DFT results

compound & method & nearest-neighbour distance to B at the saddle point for the most facile hop [angstrom] & z_TS − z_top(clean) for the lowest-barrier hop [angstrom] & atoms-in-molecules (AIM) charge at the saddle point of the minimum-barrier hop [e] & absolute Hirshfeld spin moment of the adatom at the saddle point of the easiest hop [μ_B] \\
\hline
single Cu adatom on monolayer h-BN under 1.5% of biaxial tension & r2SCAN+rVV10 & 2.24 & 2.19 & 0.03 & 0.79 \\